Computed values

PBEsol run on half-Heusler MgNiBi [F-43m] finished: electrical resistivity at 300 K = 9.8 μΩ-cm
PBEsol run on TcRh3 [P6_3/mmc] finished: electrical resistivity at 300 K = 9.9 μΩ-cm
r2SCAN run on RhSn [P-62m] finished: electrical resistivity at 300 K = 6.2 μΩ-cm
PBEsol run on LuAu2 [I4/mmm] finished: electrical resistivity at 300 K = 8.0 μΩ-cm